First-principles data

1. the aqueous cleavage of the Si-Si bond of SiH2-SiH2 in the ring SiH2(SiH2)5 (a cluster model of amorphous silicon) by F⁻, 3 further explicit waters, etchant at 1 mol/L, associative path: LC-ωPBE-D3(BJ)/SMD//B3LYP-D4 (remark: this method missed its lab check) product-complex free energy at 25 °C, referenced to the free reactants -11.4 kJ mol⁻¹
2. Si-H bond cleavage of cluster SiH2(CH3)-H (H-rich SiC or SiCO model) by OH⁻(aq), associative attack at 1 molar etchant, with 3 more water molecules included explicitly: ωB97M-V/SMD//B3LYP-D4 (remark: this method missed its lab check) product-complex free energy at 25 °C, referenced to the free reactants -72.5 kJ mol⁻¹
3. cleavage of the SiH(OH)-Si back bond (the Si-Si bond) by aqueous F⁻ and NH4⁺ on an edge of a ten-atom Si cluster capped with H, representing a Si(100) face, 3 additional explicit water molecules, 1 M preassociated etchant, associative pathway: LC-ωPBE-D3(BJ)/SMD//B3LYP-D4 (remark: this method missed its lab check) product-complex free energy at 25 °C, referenced to the free reactants -35.7 kJ mol⁻¹
4. Ge–Si bond oxidation by aqueous H2O2/HCl in the GeH(OH)2-SiH3 cluster model of SiGe, +3 explicit H2O, [preassociated etchant] = 1 M, stepwise oxidation: ωB97M-V/SMD//B3LYP-D4 (remark: this method missed its lab check) product-complex free energy at 25 °C, referenced to the free reactants -453.0 kJ mol⁻¹